DFT results

formula	space group	method	result
half-Heusler TiNiGe	No. 216	PET-OMat-S (machine-learned potential)	volume 15.1 Å³ per atom
CrB-type CaSi	-	PET-OMAD-S (machine-learned potential)	lowest optical phonon at the zone centre (negative if imaginary) 164.0 cm⁻¹